As measured, unstrained ZrN (fcc, Fm-3m) has a = 4.577 Å and a density of 7.09 g/cm³. With PBEsol, we obtain for rock-salt ZrN ([111] axis strained uniaxially by +3%) a cell parameter a of 4.572 Å, a crystal density of 7.322 g/cm^3, a nearest-neighbor distance averaged over all atoms of 2.286 Å, a minimum distance from N to its nearest neighbors of 2.286 Å, a longest N–neighbour distance in the first coordination sphere of 2.286 Å and a mean lateral strain ε_lat of -0.854 %.